{"compound": "hydrogenated amorphous SiCN with 39 atomic percent hydrogen (simulated as Si36N22C28H54)", "system": "reaction Si-CH3 + H2S → Si-SH + CH4 of one molecule with one Si-CH3 bond, at one 1.87 Å bond picked as typical, with the attacked Si bonded to 1 H and 3 C, and the leaving C to 3 H and 1 Si at angles of 105°, 113° and 114° to the bond, in the product", "method": "r2SCAN+rVV10", "remark": "the glass is a bond-switching model", "distance from the attacked Si to the molecule's S [Å]": 2.16}
{"compound": "amorphous SiN:H containing 20 at.% hydrogen (modeled as Si44N62H26)", "system": "reaction Si-H + H2S → Si-SH + H2 of one molecule with one Si-H bond, at one 1.48 Å bond picked for a low transition state, with the attacked Si bonded to 1 H and 3 N, and the leaving H to 1 Si, in the product", "method": "r2SCAN+rVV10", "remark": "the glass is a bond-switching model; other bonds change too", "distance from the attacked Si to the molecule's S [Å]": 2.17}